Computed values

CH$_2$ on ethylbenzene-modified Mo(110) (1.7 ethylbenzene molecules nm⁻²), 1.75 nm² cell, PhEt: ethylbenzene by r²SCAN+rVV10//rev-vdW-DF2 (remark: the same calculation in rev-vdW-DF2 missed its lab check on clean surfaces; the search may have missed a lower arrangement of the layer; the clean surface's cell may differ in width) → adsorption energy relative to that on the clean surface (positive = destabilized) -0.01 eV